DFT results

Within DFT-HSE06, rhombohedral NaTbS2 in R-3m (remark: 4f levels left out) is found to have a computed bandgap energy of 3.0 eV.
rhombohedral Sr2PdH4 in R3m was studied in DFT-HSE06, where its computed bandgap energy equals 1.9 eV.